Simulation summary

## monoclinic Na₂ZnSiS₄ (Pc)
an optimally tuned hybrid (PBE-based, with a spin-orbit correction) results
computed lowest direct band gap minus fundamental band gap from the optimally tuned hybrid: 0.14 eV